Simulation summary

Experimentally, unstrained InGaO3 (β-Ga2O3 type, C2/m) has a band gap of 3.3 eV (approximate).
Q: What does r²SCAN give for InGaO$_{3}$ (indium gallium oxide) in R$\bar{3}$ (+1% (0001) biaxial strain, out-of-plane dimension fixed)?
A: The calculated smallest direct gap is 2.408 eV.